DFT-PBEsol predicts that Al3PAsSb [Imm2] has a hole mass (harmonic mean over directions) of 0.241 m_e.